Simulation summary

1. Nb8Zr3Hf (R3m): r2SCAN total magnetic moment per atom 0.16 μB per atom
2. RuCoMg2P2 (Ibam): r2SCAN total magnetic moment per atom 0.00 μB per atom
3. Ti11MgO20 (Pm): r2SCAN+U total magnetic moment per atom 0.03 μB per atom
4. Ba4Co2S4I5 (I4/m): r2SCAN+rVV10 total magnetic moment per atom 0.07 μB per atom
5. ZnSr2Ba5 (Pbam): r2SCAN total magnetic moment per atom 0.11 μB per atom
6. ReInSr2O6 (P2_1/c): r2SCAN total magnetic moment per atom 0.20 μB per atom
7. Gd2Cs2TeS3 (P3m1): r2SCAN+rVV10 total magnetic moment per atom 0.00 μB per atom
8. sarrabusite (Pb5CuSe4O12Cl4): r2SCAN+U total magnetic moment per atom 0.00 μB per atom
9. BaInAs2O8 (C2/m): r2SCAN total magnetic moment per atom 0.08 μB per atom
10. Cu2Pd6Fe3 (C2/m): r2SCAN total magnetic moment per atom 1.04 μB per atom
11. VSrLi2Cl6 (R3): r2SCAN+U total magnetic moment per atom 0.30 μB per atom
12. CeLiCs2I6 (Fm-3m): r2SCAN+U total magnetic moment per atom 0.10 μB per atom
13. Ag2NaF4 (I4_1/amd): r2SCAN total magnetic moment per atom 0.14 μB per atom
14. EuSrI4 (P2/m): r2SCAN+rVV10 total magnetic moment per atom 1.17 μB per atom
15. NH4FeMo2O8 (Pnma): r2SCAN+U total magnetic moment per atom 0.00 μB per atom
16. VScNaCl6 (P-31c): r2SCAN+U total magnetic moment per atom 0.33 μB per atom